DFT results

Task: estimate the r2SCAN on HSE06 geometries result for a N interstitial complexed with a N interstitial in GaN (gallium nitride) (charge +1, spin 1/2, about C1 symmetry, nucleus: Ga with 4 N at 1.91 to 1.96 Å, 2.45 Å from the atom with the most spin).
Answer: ⁶⁹Ga nuclear quadrupole coupling eQV_zz/h 20.6 MHz and integrated spin magnetization in the atom's Voronoi volume 0.009 electrons

Task: estimate the PBEsol on HSE06 geometries result for interstitial O in beta-Ga2O3 (space group C2/m) (charge -1, spin 1/2, about Ci symmetry, nucleus: Ga with 4 O at 1.83 to 1.91 Å, 4.58 Å from the atom with the most spin, mean of 2 alike) (remark: this charge is never the stable one).
Answer: ⁶⁹Ga nuclear quadrupole coupling eQV_zz/h 25.5 MHz and integrated spin magnetization in the atom's Voronoi volume 0.002 electrons

Task: estimate the r2SCAN on HSE06 geometries result for an O interstitial in monoclinic InGaZnO4 (IGZO) (space group P2/m, monoclinic) (Ga and Zn ordered in rows, charge +1, spin 1/2, about Cs symmetry, nucleus: Ga with 5 O at 1.87 to 2.04 Å, 2.04 Å from the atom with the most spin) (remark: the state is in doubt).
Answer: ⁶⁹Ga nuclear quadrupole coupling eQV_zz/h 5.68 MHz and integrated spin magnetization in the atom's Voronoi volume -0.002 electrons